DFT results

1. YLuO3 (R32): PET-OMat-S (machine-learned potential) (remark: without LO-TO splitting) top optical phonon 580 cm-1
2. Mn6N (P-31m), +0.8% biaxial strain in the (0001) plane: DFT (r2SCAN) (remark: without LO-TO splitting) top optical phonon 662 cm-1